r²SCAN gives SmScO3 (Pnma) a lattice thermal conductivity along a at 300 K by the Boltzmann equation in r2SCAN of 4.52 W/(m K), a lattice thermal conductivity along b at 300 K by the Boltzmann equation in r2SCAN of 4.21 W/(m K), a lattice thermal conductivity along c at 300 K by the Boltzmann equation in r2SCAN of 5.00 W/(m K), a free path beyond which half of the heat is carried at 300 K by the Boltzmann equation in r2SCAN of 65.2 nm, a mean lattice thermal conductivity with one isotope of each element at 300 K by the Boltzmann equation in r2SCAN of 4.64 W/(m K) and a share of the heat-carrying phonons' scattering that is by four-phonon collisions at 300 K by the Boltzmann equation in r2SCAN of 11.2 %. r²SCAN gives ordered BeSn0.5Si0.5P2 (I-4) a lattice thermal conductivity along a at 300 K by the Boltzmann equation in r2SCAN of 46.27 W/(m K), a lattice thermal conductivity along b at 300 K by the Boltzmann equation in r2SCAN of 46.27 W/(m K), a lattice thermal conductivity along c at 300 K by the Boltzmann equation in r2SCAN of 36.89 W/(m K), a free path beyond which half of the heat is carried at 300 K by the Boltzmann equation in r2SCAN of 512.2 nm, a mean lattice thermal conductivity with one isotope of each element at 300 K by the Boltzmann equation in r2SCAN of 47.53 W/(m K) and a share of the heat-carrying phonons' scattering that is by four-phonon collisions at 300 K by the Boltzmann equation in r2SCAN of 4.6 %. r2SCAN+rVV10 predicts that ordered GeTe0.875Se0.125 (R3m) has a lattice thermal conductivity along a at 300 K by the Boltzmann equation in r2SCAN of 2.78 W/(m K), a lattice thermal conductivity along b at 300 K by the Boltzmann equation in r2SCAN of 2.78 W/(m K), a lattice thermal conductivity along c at 300 K by the Boltzmann equation in r2SCAN of 1.74 W/(m K), a free path beyond which half of the heat is carried at 300 K by the Boltzmann equation in r2SCAN of 16.6 nm, a mean lattice thermal conductivity with one isotope of each element at 300 K by the Boltzmann equation in r2SCAN of 2.47 W/(m K) and a share of the heat-carrying phonons' scattering that is by four-phonon collisions at 300 K by the Boltzmann equation in r2SCAN of 10.8 %. r²SCAN predicts that Al2BaO8Ti2 (P-3) has a lattice thermal conductivity along a at 300 K by the Boltzmann equation in r2SCAN of 4.36 W/(m K), a lattice thermal conductivity along b at 300 K by the Boltzmann equation in r2SCAN of 4.36 W/(m K), a lattice thermal conductivity along c at 300 K by the Boltzmann equation in r2SCAN of 2.41 W/(m K), a free path beyond which half of the heat is carried at 300 K by the Boltzmann equation in r2SCAN of 8.5 nm, a mean lattice thermal conductivity with one isotope of each element at 300 K by the Boltzmann equation in r2SCAN of 3.72 W/(m K) and a share of the heat-carrying phonons' scattering that is by four-phonon collisions at 300 K by the Boltzmann equation in r2SCAN of 10.1 %.